Simulation summary

α-quartz SiO2, C-K pair (C_O–K_i), charge +1, spin 1, about C1 symmetry, nucleus: O with 2 Si at 1.61 to 1.62 Å, 2.71 Å from the atom with the most spin | PBEsol on HSE06 geometries | isotropic hyperfine interaction with the oxygen-17 nucleus -8.21 MHz | ¹⁷O dipolar hyperfine coupling T (A∥ = a_iso + 2T) -3.68 MHz | C_Q(¹⁷O) -5.11 MHz | integrated spin magnetization in the atom's Voronoi volume 0.053 electrons
deposition of solid Mo by Mo(PF3)6(g) + O2(g) → Mo(s) + 2 POF3(g) + 4 PF3(g) | r2SCAN+rVV10//rev-vdW-DF2 (remark: this method missed its lab check, putting depositions too far uphill) | electronic reaction energy ΔE_r -1.89 eV | Gibbs free energy change at 200 °C for gaseous reactants and products each at 1 bar -5.31 eV | Gibbs free energy change at 300 °C for gaseous reactants and products each at 1 bar -5.96 eV | Gibbs free energy change at 400 °C for gaseous reactants and products each at 1 bar -6.59 eV